Ni2Al3 in P-3m1, Cl migration by the interstitial mechanism / RPBE on rescaled r2SCAN geometries (remark: not checked against measurements; the lowest interstitial has a host atom off its site, which may take a high barrier to reach; in the undisturbed crystal it would dissolve less, bind to vacancies much more strongly and perhaps move faster; one hop wasn't confirmed by a DFT saddle, so a barrier may be higher; reaching this path from the most stable site may cost more) / diffusion barrier in the (001) plane without zero-point correction: 0.99 eV / activation energy for migration in the (001) plane including r2SCAN zero-point energy: 0.98 eV
Re in P63/mmc, C migration by the interstitial mechanism / PBEsol on rescaled r2SCAN geometries (remark: the same calculation in r2SCAN missed its lab check on diffusivities) / diffusion barrier in the (001) plane without zero-point correction: 2.60 eV / activation energy for migration in the (001) plane including r2SCAN zero-point energy: 2.56 eV
hexagonal Si2 Ta1 in P6_222, N_i migration / PBEsol on rescaled r2SCAN geometries (remark: not checked against measurements; a lower path may have been missed) / diffusion barrier in the (001) plane without zero-point correction: 0.75 eV / activation energy for migration in the (001) plane including r2SCAN zero-point energy: 0.72 eV